DFT results

cesium zinc arsenide (CsZn4As3) (P4/mmm, No. 123), (001) surface | r2SCAN | ionization potential 1.37 eV
Hg2SnS2Br2 (P21/c, No. 14), (10-2) surface | r2SCAN+rVV10 | ionization potential 5.63 eV
CsTe2O6 (R-3m, No. 166), (10-11) surface | r2SCAN | ionization potential 5.19 eV
Sr4SiAs4 (P-43n, No. 218), (110) surface | r2SCAN+rVV10 | ionization potential 3.14 eV
BaLu2O4 (Pnma), (100) surface | r2SCAN | ionization potential 3.02 eV
MgGaGeN3 (Cc, No. 9), (010) surface | r2SCAN | ionization potential 5.56 eV
SrMo2O5(SeO3)2 (P-1, No. 2), (100) surface | r2SCAN+rVV10 | ionization potential 7.65 eV
Mg7SiN6 (Ibam), (112) surface | r2SCAN | ionization potential 3.49 eV
KSr2Si3O8(OH) (P-1), (100) surface | r2SCAN | ionization potential 6.59 eV
Mg2CdTeSe2 (P63mc, No. 186), (10-10) surface | r2SCAN+rVV10 | ionization potential 5.47 eV
magnesium niobium nitride (Mg2NbN3) (P21/c, No. 14), (10-1) surface | r2SCAN | ionization potential 4.58 eV
strontium lead iodide (Sr3PbI8) (P63mc, No. 186), (10-10) surface | r2SCAN | ionization potential 6.52 eV
triclinic silver dimolybdate, (010) surface | r2SCAN | ionization potential 7.25 eV
RaAg2GeS4 (I-42m, No. 121), (001) surface | r2SCAN | ionization potential 5.31 eV
cubic SrF2 (Fm-3m), (111) surface | r2SCAN+U+rVV10 | ionization potential 8.13 eV [observed: SrF2 (Fm-3m): ionisation energy 10.96 eV (printed as work function, counted from valence band top)]
digallium tritelluride (Imm2, No. 44), (130) surface | r2SCAN | ionization potential 5.62 eV
TaSb7F40 (P-1, No. 2), (1-11) surface | r2SCAN+rVV10 | ionization potential 10.84 eV
intermetallic SrCuBi (P63/mmc, No. 194), (11-24) surface | r2SCAN+rVV10 | ionization potential 3.59 eV
Zn3P2S8 (I-4m2, No. 119), (110) surface | r2SCAN | ionization potential 6.08 eV
zircon scandium vanadate, (100) surface | r2SCAN | ionization potential 7.88 eV
strontium neodymium chromium oxide (SrNdCrO4) (I4mm, No. 107), (100) surface | r2SCAN (remark: 4f levels left out) | ionization potential 2.89 eV
B3 zinc(II) oxide, (110) surface | r2SCAN | ionization potential 6.08 eV [observed: ZnO (P63mc): ionisation energy 8 eV (approximate)]
calcium magnesium fluoride (CaMgF4) (P21/c, No. 14), (100) surface | r2SCAN | ionization potential 7.92 eV
calcium gallium telluride (CaGa2Te4) (Cccm, No. 66), (011) surface | r2SCAN | ionization potential 5.77 eV